DFT results

Crystal  Symmetry  Functional  Result
BaLaInO4 (barium lanthanum indate)  No. 29  r2SCAN  shortest In–O distance 2.13 Å; shortest La–O distance 2.35 Å; shortest Ba–O distance 2.53 Å
Zr3Ni3Sb4  No. 220  r2SCAN  shortest Ni–Sb distance 2.53 Å; shortest Zr–Ni distance 2.78 Å
CuCrHfS4  No. 10  r2SCAN  shortest Cu–S distance 2.41 Å; shortest Cr–S distance 2.44 Å; shortest Hf–S distance 2.53 Å
CsNpPuO6  No. 12  r2SCAN  shortest Np–O distance 1.96 Å; shortest Pu–O distance 2.08 Å; shortest Cs–O distance 3.37 Å
La5Ni2Al  No. 140  r2SCAN  distance between nearest nickel atoms 2.72 Å; shortest La–Ni distance 2.95 Å; shortest La–Al distance 3.38 Å
ThBe13  No. 226  r2SCAN  distance between nearest beryllium atoms 2.15 Å; shortest Th–Be distance 3.05 Å
BaSc4Si5O17  No. 11  r2SCAN  shortest Si–O distance 1.60 Å; shortest Sc–O distance 2.05 Å; shortest Ba–O distance 2.68 Å
U (uranium)  No. 63  r2SCAN  distance between nearest uranium atoms 2.67 Å
telluronevskite (Bi3TeSe2)  P-3m1  r2SCAN+rVV10  shortest Bi–Se distance 2.87 Å; distance between nearest bismuth atoms 3.01 Å; shortest Bi–Te distance 3.05 Å
Ta3WMo  C2/m  r2SCAN  distance between nearest tungsten atoms 2.68 Å; shortest Ta–Mo distance 2.71 Å
Sr2Au3ZnSb4  P-4m2  r2SCAN+rVV10  shortest Au–Sb distance 2.64 Å; shortest Zn–Sb distance 2.78 Å; shortest Sr–Sb distance 3.59 Å
Rh2TiAl  No. 225  r2SCAN  shortest Rh–Al distance 2.63 Å; shortest Rh–Ti distance 2.63 Å
IrZn8  No. 139  r2SCAN  shortest Ir–Zn distance 2.67 Å; distance between nearest zinc atoms 2.68 Å
La6Ru2Ag  No. 12  r2SCAN  shortest La–Ru distance 2.42 Å; shortest La–Ag distance 3.08 Å
Ta3MoFe2  P4/mmm  r2SCAN  shortest Ta–Fe distance 2.66 Å; shortest Ta–Mo distance 2.73 Å
stoiberite (Cu5V2O10)  -  r2SCAN+U  shortest V–O distance 1.65 Å; shortest Cu–O distance 1.89 Å